Computed values

LiSn2As2 [R-3m, no. 166] was studied in r2SCANh, where its energy of formation equals -0.28 eV/atom.
alunite (KAl3(SO4)2(OH)6) was studied in r2SCAN0, where its calculated band gap equals 9.12 eV.